DFT results

[HSE06 ΔSCF on r2SCAN+rVV10 geometries] (OH + H)/Si(100)-(2×1) (one pair per dimer, all OH on one side of the row), surface Si atom (bonded to O and 2 Si, and to O of the adsorbate; 1.5 Å below the adsorbate-free surface's top heavy atom) beside reacted CF3COOH (inserted into a surface Si-Si bond), coverage 0.85 × 10¹⁴ cm⁻² (remark: other products may be lower): binding energy Eb of the silicon 2p3/2 level with respect to the vacuum level of the surface without adsorbates (calibrated to one measured line) = 105.45 eV, ΔBE(Si 2p3/2) vs. the substrate peak = 1.77 eV
[HSE06 ΔSCF on r2SCAN+rVV10 geometries] dried amorphous SiO2 surface with strained, exposed Si and a free OH density of 1.4 nm⁻², surface Si atom (bonded to 3 O, and to F of the adsorbate; 1.2 Å below the adsorbate-free surface's top heavy atom) beside reacted F2 (split into 2 × F (on Si)), coverage 0.69 × 10¹⁴ cm⁻² (remark: its lab check passed, but had no case like this; one small patch, and a learned potential made the glass; the surface is metastable, as it has a lower form; other products may be lower): binding energy Eb of the silicon 2p3/2 level with respect to the vacuum level of the surface without adsorbates (calibrated to one measured line) = 109.31 eV, ΔBE(Si 2p3/2) vs. the substrate peak = 0.46 eV
[r2SCAN ΔSCF on r2SCAN+rVV10 geometries] bare TiSi2 (001) substrate (C54 phase), Si atom (in Cl3Si; bonded to 3 Cl, and to Si of the surface) of reacted SiCl4 (split into Cl3Si (on Si and Ti) and Cl (on Ti)), coverage 0.64 × 10¹⁴ cm⁻² (remark: its lab check passed, but had no case like this; the thin slab distorts; the surface is metastable, as it has a lower form; other products may be lower): BE(Si 2p3/2) relative to the Fermi edge with single-line experimental calibration = 102.13 eV, ΔBE(Si 2p3/2) vs. the substrate peak = 3.16 eV, Si 2p3/2 XPS shift due to initial-state effects, measured from the substrate's own peak = 2.67 eV, final-state contribution to the Si 2p3/2 core-level shift relative to the substrate peak = 0.49 eV
[PBEsol ΔSCF on r2SCAN+rVV10 geometries] Si3N4 (amorphous, 4.3 NH2 + 4.3 NH per nm²), surface Si atom (bonded to 3 N, and to O of the adsorbate; 1.4 Å below the adsorbate-free surface's top heavy atom) beside reacted MeSO3H (split into CH3O3S (on Si) and H (on N)), coverage 0.86 × 10¹⁴ cm⁻² (remark: its lab check passed, but had no case like this; one small patch, and a learned potential made the glass; the surface is metastable, as it has a lower form; other products may be lower): binding energy Eb of the silicon 2p3/2 level with respect to the vacuum level of the surface without adsorbates (calibrated to one measured line) = 106.12 eV, ΔBE(Si 2p3/2) vs. the substrate peak = 1.01 eV
[RPBE ΔSCF on r2SCAN+rVV10 geometries] bare NiSi (010) substrate (Pnma axes, b < a, c), surface Si atom (bonded to H, 4 Ni and Si; 0.2 Å above the adsorbate-free surface's top heavy atom) beside reacted EtSH (split into C2H5S (on Si) and H (on Si)), coverage 0.89 × 10¹⁴ cm⁻² (remark: its lab check passed, but had no case like this; the thin slab distorts; the surface is metastable, as it has a lower form; other products may be lower): BE(Si 2p3/2) relative to the Fermi edge with single-line experimental calibration = 99.24 eV, ΔBE(Si 2p3/2) vs. the substrate peak = -0.43 eV
[PBEsol ΔSCF on r2SCAN+rVV10 geometries] adsorbate-free CoSi2(111) cut to expose an intact Si-Co-Si sandwich layer, surface Si atom (bonded to 3 Co and 3 Si, and to F of the adsorbate; 0.2 Å below the adsorbate-free surface's top heavy atom; one of 3 alike) beside reacted ClF3 (split into Cl (on Si) and 3 × F (on Si)), coverage 0.91 × 10¹⁴ cm⁻² (remark: its lab check passed, but had no case like this; other products may be lower): BE(Si 2p3/2) relative to the Fermi edge with single-line experimental calibration = 100.34 eV, ΔBE(Si 2p3/2) vs. the substrate peak = 0.77 eV